Within PBEsol on r²SCAN geometries, the model's 5 W atoms bonded to eight W and one O in the electrode in a stack of W(110)/a-SiO2/W(110) stack with 1.8 extra O atoms per nm² (remark: atoms' shifts narrowly missed their lab check; one small model of the interface; the stack has a lower, rebuilt form) is found to have a mean initial-state W 4f binding-energy shift (relative to the mean line inside the electrode) of 0.12 eV, a lowest initial-state W 4f binding-energy shift (relative to the mean line inside the electrode) of 0.00 eV and a highest initial-state W 4f binding-energy shift (relative to the mean line inside the electrode) of 0.18 eV.